When SiH3SiH2 adsorbed on Rh(111) precovered with 1.9 acac per nm² (1.57 nm² cell, acac: acetylacetonate) is calculated with rev-vdW-DF2 (remark: a bond is so stretched that an adsorbate may be little more than its pieces; an adsorbed state may be short-lived), the closest Si(ads)–Rh(surf) contact is 2.26 Å, the closest H(ads)–Rh(surf) contact is 1.61 Å, the longest Si-H bond length in the adsorbate is 1.89 Å and the length of the Si–Si bond in the adsorbed state is 2.92 Å.
We ran rev-vdW-DF2 on SiCl2I adsorbed on Si-terminated MnP-type RhSi(011) (axes b < a < c) and found that its closest Si(ads)–Rh(surf) contact is 2.31 Å, its closest I(ads)–Si(surf) contact is 2.72 Å, its longest Cl-Si bond length in the adsorbate is 2.13 Å and its d(Si–I) in the adsorbate is 2.69 Å.